SrZnSi2 [Cmcm] by linear response in PBEsol => dimensionless e-ph coupling constant 0.48
SrAsH [Cmcm] by linear response in PBEsol => dimensionless e-ph coupling constant 0.74
LiMg2Zr [P4/mmm] by linear response in PBEsol => dimensionless e-ph coupling constant 0.64
β-NbH by linear response in PBEsol => dimensionless e-ph coupling constant 0.31
Cr3Si-type Mo3Al by linear response in PBEsol => dimensionless e-ph coupling constant 0.29
AcTh2 [I4/mmm] by linear response in PBEsol => dimensionless e-ph coupling constant 1.09
Au2TlPb3 [P-4m2] by linear response in PBEsol => dimensionless e-ph coupling constant 0.84
LiTaRu2 [Fm-3m] by linear response in PBEsol => dimensionless e-ph coupling constant 0.52